Within r2SCAN+rVV10, wurtzite AlN co-doped with Mg (16.7% of cation sites) and Ta (8.33% of cation sites) ((0001) monodomain film, in-plane biaxial strain 0%, a single quasi-random Al36Mg8Ta4N48 configuration) (remark: not checked against measurements) is found to have an elastic stiffness coefficient c11 (Voigt notation) of 340 GPa, an elastic stiffness coefficient c12 (Voigt notation) of 134 GPa, an elastic stiffness coefficient c13 (Voigt notation) of 113 GPa, an elastic stiffness coefficient c33 (Voigt notation) of 285 GPa and an elastic stiffness coefficient c44 (Voigt notation) of 104 GPa.
Within r2SCAN+rVV10, wz-AlN (stress-free, single domain) is found to have an elastic stiffness coefficient c11 (Voigt notation) of 408 GPa, an elastic stiffness coefficient c12 (Voigt notation) of 140 GPa, an elastic stiffness coefficient c13 (Voigt notation) of 107 GPa, an elastic stiffness coefficient c33 (Voigt notation) of 384 GPa and an elastic stiffness coefficient c44 (Voigt notation) of 123 GPa.
Within LDA, wurtzite AlN with Mg on 16.7% of the cation sites and Hf on 16.7% of the cation sites ((0001) film at +3% biaxial strain, one quasi-random Al32Mg8Hf8N48 cell, single domain) (remark: not checked against measurements) is found to have an elastic stiffness coefficient c11 (Voigt notation) of 283 GPa, an elastic stiffness coefficient c12 (Voigt notation) of 129 GPa, an elastic stiffness coefficient c13 (Voigt notation) of 130 GPa, an elastic stiffness coefficient c33 (Voigt notation) of 133 GPa and an elastic stiffness coefficient c44 (Voigt notation) of 118 GPa.
Within PBEsol, polar orthorhombic (Pca21) Hf0.5Zr0.5O2 with Ga on 6.25% of the cation sites and compensating vacancies on 1.56% of the O sites ((001) film at +2% biaxial strain, one quasi-random Hf15Zr15Ga2O63 cell, single domain, axis 1 the long one and 3 along the polarization as counted from fluorite) (remark: not checked against measurements) is found to have an elastic stiffness coefficient c11 (Voigt notation) of 227 GPa, an elastic stiffness coefficient c22 (Voigt notation) of 341 GPa, an elastic stiffness coefficient c33 (Voigt notation) of 345 GPa, an elastic stiffness coefficient c23 (Voigt notation) of 113 GPa, an elastic stiffness coefficient c13 (Voigt notation) of 76 GPa and an elastic stiffness coefficient c12 (Voigt notation) of 69 GPa.
polar o-Hf0.5Zr0.5O2 co-doped on the cation sublattice with Ge (6.25%) and Ti (6.25%) (zero external stress, one Hf14Zr14Ge2Ti2O64 SQS supercell, one domain, index 1 for the long axis and 3 for the polar axis, pointing along P relative to fluorite) was studied in HSE06 (remark: not checked against measurements; the polar phase is strongly distorted), where its elastic stiffness coefficient c11 (Voigt notation) equals 167 GPa, its elastic stiffness coefficient c22 (Voigt notation) equals 382 GPa, its elastic stiffness coefficient c33 (Voigt notation) equals 337 GPa, its elastic stiffness coefficient c23 (Voigt notation) equals 130 GPa, its elastic stiffness coefficient c13 (Voigt notation) equals 11 GPa and its elastic stiffness coefficient c12 (Voigt notation) equals 103 GPa.
Within LDA, wurtzite Zn0.67Mg0.33O containing 4.17 at.% calcium relative to total cations (unstressed single-domain crystal, disorder represented by a single Zn30Mg16Ca2O48 quasirandom cell) (remark: not checked against measurements) is found to have an elastic stiffness coefficient c11 (Voigt notation) of 207 GPa, an elastic stiffness coefficient c12 (Voigt notation) of 126 GPa, an elastic stiffness coefficient c13 (Voigt notation) of 113 GPa, an elastic stiffness coefficient c33 (Voigt notation) of 186 GPa and an elastic stiffness coefficient c44 (Voigt notation) of 41 GPa.
Within HSE06, wurtzite ZnO with Li on 16.7% of the cation sites and In on 16.7% of the cation sites (stress-free, one quasi-random Zn32Li8In8O48 cell, single domain) (remark: not checked against measurements) is found to have an elastic stiffness coefficient c11 (Voigt notation) of 164 GPa, an elastic stiffness coefficient c12 (Voigt notation) of 90 GPa, an elastic stiffness coefficient c13 (Voigt notation) of 78 GPa, an elastic stiffness coefficient c33 (Voigt notation) of 124 GPa and an elastic stiffness coefficient c44 (Voigt notation) of 39 GPa.
wurtzite AlN co-doped with Zn (8.33% of cation sites) and V (4.17% of cation sites) (unstressed single-domain crystal, disorder represented by a single Al42Zn4V2N48 quasirandom cell) was studied in r2SCAN (remark: not checked against measurements), where its elastic stiffness coefficient c11 (Voigt notation) equals 379 GPa, its elastic stiffness coefficient c12 (Voigt notation) equals 136 GPa, its elastic stiffness coefficient c13 (Voigt notation) equals 108 GPa, its elastic stiffness coefficient c33 (Voigt notation) equals 359 GPa and its elastic stiffness coefficient c44 (Voigt notation) equals 112 GPa.
Within LDA, wurtzite AlN co-doped with Ca (4.17% of cation sites) and Ti (4.17% of cation sites) (unstressed single-domain crystal, disorder represented by a single Al44Ca2Ti2N48 quasirandom cell) (remark: not checked against measurements) is found to have an elastic stiffness coefficient c11 (Voigt notation) of 362 GPa, an elastic stiffness coefficient c12 (Voigt notation) of 145 GPa, an elastic stiffness coefficient c13 (Voigt notation) of 120 GPa, an elastic stiffness coefficient c33 (Voigt notation) of 321 GPa and an elastic stiffness coefficient c44 (Voigt notation) of 106 GPa.
wurtzite Al0.75Sc0.25N with hafnium substituted on 6.25% of cation sites and a compensating cation-vacancy concentration of 2.08% of cation sites ((0001) monodomain film, in-plane biaxial strain +2%, a single quasi-random Al32Sc12Hf3N48 configuration) was studied in PBEsol (remark: not checked against measurements), where its elastic stiffness coefficient c11 (Voigt notation) equals 275 GPa, its elastic stiffness coefficient c12 (Voigt notation) equals 140 GPa, its elastic stiffness coefficient c13 (Voigt notation) equals 128 GPa, its elastic stiffness coefficient c33 (Voigt notation) equals 125 GPa and its elastic stiffness coefficient c44 (Voigt notation) equals 115 GPa.
Within r2SCAN+rVV10, orthorhombic Pca2_1 HfO2 with Al and Si on 12.5% and 6.25% of the cation sites and compensating V_O on 3.12% of the O sites (zero external stress, one Hf26Al4Si2O62 SQS supercell, one domain, index 1 for the long axis and 3 for the polar axis, pointing along P relative to fluorite) (remark: not checked against measurements) is found to have an elastic stiffness coefficient c11 (Voigt notation) of 300 GPa, an elastic stiffness coefficient c22 (Voigt notation) of 353 GPa, an elastic stiffness coefficient c33 (Voigt notation) of 345 GPa, an elastic stiffness coefficient c23 (Voigt notation) of 119 GPa, an elastic stiffness coefficient c13 (Voigt notation) of 105 GPa and an elastic stiffness coefficient c12 (Voigt notation) of 134 GPa.
wurtzite AlN co-doped with Zn (8.33% of cation sites) and Si (8.33% of cation sites) ((0001) monodomain film, in-plane biaxial strain -1%, a single quasi-random Al40Zn4Si4N48 configuration) was studied in r2SCAN (remark: not checked against measurements), where its elastic stiffness coefficient c11 (Voigt notation) equals 414 GPa, its elastic stiffness coefficient c12 (Voigt notation) equals 151 GPa, its elastic stiffness coefficient c13 (Voigt notation) equals 107 GPa, its elastic stiffness coefficient c33 (Voigt notation) equals 407 GPa and its elastic stiffness coefficient c44 (Voigt notation) equals 113 GPa.
wurtzite AlN with Gd on 33.3% of the cation sites ((0001) film at -1% biaxial strain, one quasi-random Al32Gd16N48 cell, single domain) was studied in r2SCAN+rVV10 (remark: not checked against measurements), where its elastic stiffness coefficient c11 (Voigt notation) equals 248 GPa, its elastic stiffness coefficient c12 (Voigt notation) equals 132 GPa, its elastic stiffness coefficient c13 (Voigt notation) equals 124 GPa, its elastic stiffness coefficient c33 (Voigt notation) equals 251 GPa and its elastic stiffness coefficient c44 (Voigt notation) equals 60 GPa.
Within r2SCAN, wurtzite AlN co-doped with Ca (4.17% of cation sites) and Ta (2.08% of cation sites) (unstressed single-domain crystal, disorder represented by a single Al45Ca2TaN48 quasirandom cell) (remark: not checked against measurements) is found to have an elastic stiffness coefficient c11 (Voigt notation) of 372 GPa, an elastic stiffness coefficient c12 (Voigt notation) of 135 GPa, an elastic stiffness coefficient c13 (Voigt notation) of 111 GPa, an elastic stiffness coefficient c33 (Voigt notation) of 339 GPa and an elastic stiffness coefficient c44 (Voigt notation) of 112 GPa.
Within r2SCAN, wurtzite AlN co-doped with Ga (16.7% of cation sites) and Lu (16.7% of cation sites) (unstressed single-domain crystal, disorder represented by a single Al32Ga8Lu8N48 quasirandom cell) (remark: not checked against measurements) is found to have an elastic stiffness coefficient c11 (Voigt notation) of 324 GPa, an elastic stiffness coefficient c12 (Voigt notation) of 138 GPa, an elastic stiffness coefficient c13 (Voigt notation) of 117 GPa, an elastic stiffness coefficient c33 (Voigt notation) of 295 GPa and an elastic stiffness coefficient c44 (Voigt notation) of 97 GPa.
polar Pca2₁ Hf0.5Zr0.5O2 containing Nd on 12.5% of cation sites together with compensating O-site vacancies on 3.12% of O sites (zero external stress, one Hf14Zr14Nd4O62 SQS supercell, one domain, index 1 for the long axis and 3 for the polar axis, pointing along P relative to fluorite) was studied in LDA (remark: not checked against measurements), where its elastic stiffness coefficient c11 (Voigt notation) equals 342 GPa, its elastic stiffness coefficient c22 (Voigt notation) equals 374 GPa, its elastic stiffness coefficient c33 (Voigt notation) equals 372 GPa, its elastic stiffness coefficient c23 (Voigt notation) equals 139 GPa, its elastic stiffness coefficient c13 (Voigt notation) equals 131 GPa and its elastic stiffness coefficient c12 (Voigt notation) equals 155 GPa.
polar Pca2₁ ZrO2 containing Be on 3.12% of cation sites together with compensating O-site vacancies on 1.56% of O sites ((111)-oriented film, ε = 0% (biaxial), one Zr31BeO63 special quasirandom structure, monodomain, x1 along the long cell axis, x3 along P referenced to fluorite) was studied in LDA (remark: not checked against measurements), where its elastic stiffness coefficient c11 (Voigt notation) equals 368 GPa, its elastic stiffness coefficient c22 (Voigt notation) equals 356 GPa, its elastic stiffness coefficient c33 (Voigt notation) equals 318 GPa, its elastic stiffness coefficient c23 (Voigt notation) equals 102 GPa, its elastic stiffness coefficient c13 (Voigt notation) equals 138 GPa and its elastic stiffness coefficient c12 (Voigt notation) equals 164 GPa.
Within r2SCAN, wurtzite AlN with Ca on 16.7% of the cation sites and Si on 16.7% of the cation sites ((0001) film at 0% biaxial strain, one quasi-random Al32Ca8Si8N48 cell, single domain) (remark: not checked against measurements) is found to have an elastic stiffness coefficient c11 (Voigt notation) of 313 GPa, an elastic stiffness coefficient c12 (Voigt notation) of 127 GPa, an elastic stiffness coefficient c13 (Voigt notation) of 98 GPa, an elastic stiffness coefficient c33 (Voigt notation) of 290 GPa and an elastic stiffness coefficient c44 (Voigt notation) of 93 GPa.
Within r2SCAN+rVV10, polar orthorhombic (Pca21) HfO2 with Al on 12.5% of the cation sites and compensating vacancies on 3.12% of the O sites, with the dopants filling adjacent cation planes in turn, normal to the polar phase's b axis (fully relaxed Hf28Al4O62 supercell, single-domain, x_1 along the long axis and x_3 along P, with P referenced to fluorite) (remark: not checked against measurements) is found to have an elastic stiffness coefficient c11 (Voigt notation) of 356 GPa, an elastic stiffness coefficient c22 (Voigt notation) of 378 GPa, an elastic stiffness coefficient c33 (Voigt notation) of 362 GPa, an elastic stiffness coefficient c23 (Voigt notation) of 122 GPa, an elastic stiffness coefficient c13 (Voigt notation) of 105 GPa and an elastic stiffness coefficient c12 (Voigt notation) of 137 GPa.
polar Pca2₁ Hf0.75Zr0.25O2 containing Ga on 6.25% of cation sites together with compensating O-site vacancies on 1.56% of O sites (zero external stress, one Hf23Zr7Ga2O63 SQS supercell, one domain, index 1 for the long axis and 3 for the polar axis, pointing along P relative to fluorite) was studied in r2SCAN+rVV10 (remark: not checked against measurements), where its elastic stiffness coefficient c11 (Voigt notation) equals 347 GPa, its elastic stiffness coefficient c22 (Voigt notation) equals 394 GPa, its elastic stiffness coefficient c33 (Voigt notation) equals 401 GPa, its elastic stiffness coefficient c23 (Voigt notation) equals 133 GPa, its elastic stiffness coefficient c13 (Voigt notation) equals 105 GPa and its elastic stiffness coefficient c12 (Voigt notation) equals 135 GPa.
wurtzite Al0.67Sc0.33N containing 4.17 at.% gadolinium relative to total cations (unstressed single-domain crystal, disorder represented by a single Al30Sc16Gd2N48 quasirandom cell) was studied in r2SCAN (remark: not checked against measurements), where its elastic stiffness coefficient c11 (Voigt notation) equals 295 GPa, its elastic stiffness coefficient c12 (Voigt notation) equals 145 GPa, its elastic stiffness coefficient c13 (Voigt notation) equals 129 GPa, its elastic stiffness coefficient c33 (Voigt notation) equals 202 GPa and its elastic stiffness coefficient c44 (Voigt notation) equals 99 GPa.
Within r2SCAN, wurtzite GaN co-doped with Zn (16.7% of cation sites) and Ti (16.7% of cation sites) ((0001) monodomain film, in-plane biaxial strain -2%, a single quasi-random Ga32Zn8Ti8N48 configuration) (remark: not checked against measurements) is found to have an elastic stiffness coefficient c11 (Voigt notation) of 336 GPa, an elastic stiffness coefficient c12 (Voigt notation) of 157 GPa, an elastic stiffness coefficient c13 (Voigt notation) of 119 GPa, an elastic stiffness coefficient c33 (Voigt notation) of 361 GPa and an elastic stiffness coefficient c44 (Voigt notation) of 75 GPa.
Within r2SCAN, polar orthorhombic (Pca21) HfO2 with Al on 12.5% of the cation sites, Ti on 6.25% of the cation sites and compensating vacancies on 3.12% of the O sites (stress-free, one quasi-random Hf26Al4Ti2O62 cell, single domain, axis 1 the long one and 3 along the polarization as counted from fluorite) (remark: not checked against measurements; the polar phase is strongly distorted) is found to have an elastic stiffness coefficient c11 (Voigt notation) of 232 GPa, an elastic stiffness coefficient c22 (Voigt notation) of 371 GPa, an elastic stiffness coefficient c33 (Voigt notation) of 348 GPa, an elastic stiffness coefficient c23 (Voigt notation) of 124 GPa, an elastic stiffness coefficient c13 (Voigt notation) of 51 GPa and an elastic stiffness coefficient c12 (Voigt notation) of 111 GPa.
orthorhombic Pca2_1 HfO2 with La and Gd on 3.12% and 3.12% of the cation sites and compensating V_O on 1.56% of the O sites (zero external stress, one Hf30LaGdO63 SQS supercell, one domain, index 1 for the long axis and 3 for the polar axis, pointing along P relative to fluorite) was studied in r2SCAN (remark: not checked against measurements), where its elastic stiffness coefficient c11 (Voigt notation) equals 364 GPa, its elastic stiffness coefficient c22 (Voigt notation) equals 380 GPa, its elastic stiffness coefficient c33 (Voigt notation) equals 381 GPa, its elastic stiffness coefficient c23 (Voigt notation) equals 123 GPa, its elastic stiffness coefficient c13 (Voigt notation) equals 107 GPa and its elastic stiffness coefficient c12 (Voigt notation) equals 138 GPa.
polar Pca2₁ Hf0.5Zr0.5O2 containing Sr on 3.12% of cation sites together with compensating O-site vacancies on 1.56% of O sites ((111)-oriented film, ε = -2% (biaxial), one Zr16Hf15SrO63 special quasirandom structure, monodomain, x1 along the long cell axis, x3 along P referenced to fluorite) was studied in r2SCAN (remark: not checked against measurements), where its elastic stiffness coefficient c11 (Voigt notation) equals 401 GPa, its elastic stiffness coefficient c22 (Voigt notation) equals 388 GPa, its elastic stiffness coefficient c33 (Voigt notation) equals 381 GPa, its elastic stiffness coefficient c23 (Voigt notation) equals 130 GPa, its elastic stiffness coefficient c13 (Voigt notation) equals 128 GPa and its elastic stiffness coefficient c12 (Voigt notation) equals 161 GPa.
polar o-HfO2 co-doped on the cation sublattice with La (6.25%) and Ta (6.25%) ((001)-oriented film, ε = -2% (biaxial), one Hf28La2Ta2O64 special quasirandom structure, monodomain, x1 along the long cell axis, x3 along P referenced to fluorite) was studied in r2SCAN+rVV10 (remark: not checked against measurements), where its elastic stiffness coefficient c11 (Voigt notation) equals 447 GPa, its elastic stiffness coefficient c22 (Voigt notation) equals 415 GPa, its elastic stiffness coefficient c33 (Voigt notation) equals 415 GPa, its elastic stiffness coefficient c23 (Voigt notation) equals 158 GPa, its elastic stiffness coefficient c13 (Voigt notation) equals 146 GPa and its elastic stiffness coefficient c12 (Voigt notation) equals 199 GPa.
Within HSE06, wurtzite GaN co-doped with Mg (12.5% of cation sites) and Mo (4.17% of cation sites) (unstressed single-domain crystal, disorder represented by a single Ga40Mg6Mo2N48 quasirandom cell) (remark: not checked against measurements) is found to have an elastic stiffness coefficient c11 (Voigt notation) of 322 GPa, an elastic stiffness coefficient c12 (Voigt notation) of 125 GPa, an elastic stiffness coefficient c13 (Voigt notation) of 95 GPa, an elastic stiffness coefficient c33 (Voigt notation) of 324 GPa and an elastic stiffness coefficient c44 (Voigt notation) of 88 GPa.
wurtzite GaN containing 12.5 at.% scandium relative to total cations (unstressed single-domain crystal, disorder represented by a single Ga42Sc6N48 quasirandom cell) was studied in HSE06 (remark: not checked against measurements), where its elastic stiffness coefficient c11 (Voigt notation) equals 333 GPa, its elastic stiffness coefficient c12 (Voigt notation) equals 135 GPa, its elastic stiffness coefficient c13 (Voigt notation) equals 110 GPa, its elastic stiffness coefficient c33 (Voigt notation) equals 333 GPa and its elastic stiffness coefficient c44 (Voigt notation) equals 91 GPa.
Within r2SCAN, wurtzite AlN:Mg (18.8% of cation sites) with compensating N vacancies (6.25% of N sites) (unstressed single-domain crystal, disorder represented by a single Al39Mg9N45 quasirandom cell) (remark: not checked against measurements) is found to have an elastic stiffness coefficient c11 (Voigt notation) of 310 GPa, an elastic stiffness coefficient c12 (Voigt notation) of 120 GPa, an elastic stiffness coefficient c13 (Voigt notation) of 100 GPa, an elastic stiffness coefficient c33 (Voigt notation) of 246 GPa and an elastic stiffness coefficient c44 (Voigt notation) of 95 GPa.
Within r2SCAN, polar o-ZrO2 co-doped on the cation sublattice with La (6.25%) and Nb (6.25%) ((001)-oriented film, ε = -2% (biaxial), one Zr28La2Nb2O64 special quasirandom structure, monodomain, x1 along the long cell axis, x3 along P referenced to fluorite) (remark: not checked against measurements) is found to have an elastic stiffness coefficient c11 (Voigt notation) of 396 GPa, an elastic stiffness coefficient c22 (Voigt notation) of 384 GPa, an elastic stiffness coefficient c33 (Voigt notation) of 388 GPa, an elastic stiffness coefficient c23 (Voigt notation) of 147 GPa, an elastic stiffness coefficient c13 (Voigt notation) of 130 GPa and an elastic stiffness coefficient c12 (Voigt notation) of 176 GPa.
wurtzite ZnO with Mg on 16.7% of the cation sites ((0001) film at -2% biaxial strain, one quasi-random Zn40Mg8O48 cell, single domain) was studied in PBEsol (remark: not checked against measurements), where its elastic stiffness coefficient c11 (Voigt notation) equals 204 GPa, its elastic stiffness coefficient c12 (Voigt notation) equals 128 GPa, its elastic stiffness coefficient c13 (Voigt notation) equals 114 GPa, its elastic stiffness coefficient c33 (Voigt notation) equals 245 GPa and its elastic stiffness coefficient c44 (Voigt notation) equals 33 GPa.
orthorhombic Pca2_1 ZrO2 with Gd and Ge on 12.5% and 6.25% of the cation sites and compensating V_O on 3.12% of the O sites (zero external stress, one Zr26Gd4Ge2O62 SQS supercell, one domain, index 1 for the long axis and 3 for the polar axis, pointing along P relative to fluorite) was studied in r2SCAN (remark: not checked against measurements; the polar phase is strongly distorted), where its elastic stiffness coefficient c11 (Voigt notation) equals 278 GPa, its elastic stiffness coefficient c22 (Voigt notation) equals 355 GPa, its elastic stiffness coefficient c33 (Voigt notation) equals 343 GPa, its elastic stiffness coefficient c23 (Voigt notation) equals 115 GPa, its elastic stiffness coefficient c13 (Voigt notation) equals 92 GPa and its elastic stiffness coefficient c12 (Voigt notation) equals 111 GPa.